r2SCAN+rVV10 run on AuInSb (P3m1, No. 156) finished: Bader partial charge averaged over Au sites = -0.77 e, Bader partial charge averaged over In sites = 0.61 e, Bader partial charge averaged over Sb sites = 0.15 e
r²SCAN run on Cu6Au2Ga (C2/m, No. 12) finished: EFG V_zz (Ga) = -9.58 ×10²¹ V/m², EFG asymmetry parameter η at the Ga site = 0.48, abs(C_Q) for Ga = 39.6 MHz, maximum gallium nuclear quadrupole resonance (NQR) frequency = 20.5 MHz
r2SCAN+U run on Ba2VO(PO4)2 (C2/c, No. 15) finished: dE_g/dP = 12.6 meV/GPa, calculated dE_g/d ln V = -0.70 eV, calculated change in the smallest direct energy gap per unit volumetric strain = -0.79 eV, logarithmic volume derivative of the magnetic moment = 0.09, bulk modulus = 56.0 GPa
r2SCAN+U run on CuV6O15 (P1) finished: n-type DOS effective mass = 8.0 mₑ, effective density of states in the conduction band at 300 K = 5.6e+20 cm⁻³, energy separation to the next conduction band of the same spin = 0.34 eV, ΔE from CBM to opposite-spin CBM = 0.02 eV, valence-band hole effective mass = 43 mₑ, valence-band density-of-states effective mass = 11 mₑ